paired Y_Hf and V_O at the 180° DW on (010) in o-Hf₀.₅Zr₀.₅O₂ (Pca2_1) (tetragonal distortion pattern retained, polar layers in registry, alternating cation planes along [001], q = +1, defect pair at fractional coordinates (0, 0, 0) and (-0.25, -0.25, -0.25) of the nonpolar parent, 3-coordinate O site, 53 Å² of wall per pair) was studied in r2SCAN on r2SCAN+rVV10 geometries (remark: not checked against measurements; uncorrected for its images' field, which can attract the wall; the defect changes its form as the wall passes), where its unsigned energy difference of the defect between the two domains equals 0.067 eV.